{"compound": "bare C54-TiSi2(001)", "system": "surface Ti atom (bonded to 8 Si, and to Cl of the adsorbate; 0.1 Å above the adsorbate-free surface's top heavy atom) beside reacted SiH3Cl (split into SiH3 (on Si and Ti) and Cl (on Ti)), coverage 0.64 per nm²", "method": "r2SCAN on r2SCAN+rVV10 geometries", "remark": "the thin slab distorts; the surface is metastable, as it has a lower form; other products may be lower", "Bader charge of Ti (ground state) [e]": 1.37, "Bader charge of Ti (with the core hole, counting its charge) [e]": 0.97}